Calculated properties

When an O vacancy with added H near the interface of monoclinic HfO₂(001) on amorphous SiO₂ (d = 0.2 Å from interface 1 into m-HfO₂) is calculated with TASK (remark: one site in one model; a metastable level in HSE06; the passivant doesn't stay bonded at the defect; includes a wider rearrangement of the stack; its depth differs with its charge; the same calculation in HSE06 missed its lab check), the Fermi level above the monoclinic HfO₂ VBM at which charge states +3 and +2 have equal formation energy is 4.38 eV.